Fe2NiSn (Ama2) by PBE → net moment 1.24 μB/atom
NbV₂TiO₈ (Cmmm, #65), [100] axis strained by -1.5%, remaining dimensions unchanged by PBE → mean distance to the nearest neighbour 1.954 Å, shortest distance from O to its first shell of neighbours 1.917 Å, longest distance from O to its first shell of neighbours 2.004 Å
CsKMgS2 (P-4m2) by PET-OMAD-S (machine-learned potential) → lowest optical phonon at the zone centre (negative if imaginary) 43.91 cm⁻¹
B2 PdMg by SCAN → density of states within about 0.2 eV of the Fermi level 0.416 states/eV per atom
SnZrBa₂O₆ (P4/mmm, #123) by SevenNet-0 (machine-learned potential) → elastic constant C44 80.86 GPa, Poisson's ratio (Hill average) 0.255, longitudinal speed of sound in a polycrystal 6.356 km/s, transverse speed of sound in a polycrystal 3.647 km/s, elastic Debye temperature 488.5 K
AuPtCs₂O₆ (Fm3̄m, #225), at a pressure of 10 GPa by PBE → volume 13.9 Å³/atom
Ba₃C (P6₃/mcm, #193), in the Ba₃N lattice by PBEsol → density of states within about 0.2 eV of the Fermi level 0.875 states/eV per atom
SrGa2 (P6/mmm) by PBEsol → energy of formation -0.52 eV/atom